DFT results

1. (11-20)-oriented trigonal CGe₃Si₂ surface in #156, 9.3 Å thick film: r2SCAN valence band maximum below the vacuum level 4.69 eV
2. tetragonal ordered Cs₀.₅Rb₀.₅Br₀.₅I₀.₅ in #123, substitutional Te on the I site, 25% Te doping: PBEsol a 5.190 Å, c 7.239 Å, average bond length at the dopant site (6 nearest neighbors) 3.656 Å, volume change per atom -0.184 %
3. triclinic C₂N₅Ti₄V₃ in #2, neutral vacancy on the Ti sublattice (site 1 of 2), 28-atom cell, μi = μi(pure element): PET-MAD-S 1.6 (machine-learned potential) formation energy 3.93 eV
4. SrLaGa2 in P21/m, (010) surface, 8.7 Å film: r2SCAN average DOS within approximately ±0.2 eV of the Fermi level 0.918 states/eV per atom
5. C15 Co₂Ta in #227: SCAN average DOS within approximately ±0.4 eV of the Fermi level 0.946 states/eV per atom, near-EF spin polarization 13.93 %, maximum spin magnetic moment on a single atom 1.400 μB
6. (010)-oriented orthorhombic In₂MgPdPt₂Zr₃ surface in #38, 19.6 Å thick film: PBEsol specific surface energy 1.84 J m-2
7. tetragonal Cs₂H₄Pt in #136: TPSS (remark: doubtful: it includes the strain energy of another functional's geometry) formation energy -0.35 eV per atom
8. tetragonal Ba₂Cu₃O₂Se₂ in #139: vdW-DF2 calculated VBM–CBM gap 0.00 eV
9. (110)-oriented tetragonal In₃PtY₄ surface in #123, 7.5 Å thick film: HSE06 average DOS within approximately ±0.2 eV of the Fermi level 0.625 states/eV per atom
10. (110)-oriented cubic AgCuInSc surface in #216, 13.8 Å thick film: r²SCAN+D3(BJ) average DOS within approximately ±0.2 eV of the Fermi level 0.491 states/eV per atom
11. monoclinic C₅SiTa₄Zr₂ in #6, neutral vacancy on the C sublattice (site 1 of 5), 24-atom cell, μi = μi(pure element): r2SCAN formation energy 0.72 eV
12. monoclinic ordered Hf₀.₈Zr₀.₂SSe in #8: r²SCAN+rVV10 calculated Eg (direct) 1.018 eV
13. FeBi2F8 in C2/m: PBEsol (remark: without LO-TO splitting) highest-frequency Γ mode without LO–TO splitting 494 cm-1
14. orthorhombic Co₆Ga₅Ge in #65: PET-OMat-S (machine-learned potential) Hill shear modulus 44.62 GPa, VRH-averaged elastic modulus E 122.8 GPa, VRH Poisson's ratio 0.376, longitudinal sound velocity vl (polycrystalline) 5.028 km s⁻¹, polycrystalline transverse sound velocity 2.238 km s⁻¹, θD from the mean sound velocity 328.1 K
15. tetragonal HfN₄Ti₄ in #87, neutral vacancy on the Ti sublattice, 36-atom host supercell: r2SCAN average DOS within approximately ±0.4 eV of the Fermi level 0.404 states/eV per atom
16. FeCo2Ni in P4mm, (110) surface, 3.5 Å film: MEAM (force field) specific surface energy 1.99 J m-2